Simulation summary

substitutional In at a site 4.4 Å below the Ir(111) surface; r²SCAN+rVV10 on rescaled rev-vdW-DF2 geometries (remark: the same calculation in rev-vdW-DF2 missed its lab check on pure metals); substitution energy E_sub with InH3 gas minus 3/2 H2 as the In reservoir and solid Ir as the Ir reservoir: -1.44 eV
Li_Ta substitutional defect in amorphous Ta2N, arithmetic mean over sites; PBEsol on r²SCAN geometries (remark: not checked against measurements; a learned potential made the glass); substitutional defect formation energy (bulk Li and bulk Ta reservoirs): 0.55 eV
As in place of one N atom 2.1 Å below the TiN(100) surface; BEEF-vdW on rescaled rev-vdW-DF2 geometries (remark: the same calculation in rev-vdW-DF2 missed its lab check on pure metals); substitution energy (As taken from gaseous AsH3 minus 3/2 H2, N returned to gaseous NH3 minus 3/2 H2): 4.45 eV
Si-terminated NbSi2(10-12) with one Nb atom 4.1 Å below the surface replaced by In; r²SCAN+rVV10 on rescaled rev-vdW-DF2 geometries (remark: the same calculation in rev-vdW-DF2 missed its lab check on pure metals); substitution energy E_sub with InH3 gas minus 3/2 H2 as the In reservoir and solid Nb as the Nb reservoir: 2.37 eV